Compound  Space group  Functional  Result
tetragonal germania  -  r²SCAN  electron effective mass m* 0.27 mₑ
FeMn2Ge3  Cmmm, orthorhombic  r²SCAN  imaginary part of the interband dielectric function at 3 eV 13; imaginary part of the interband dielectric function at 5 eV 12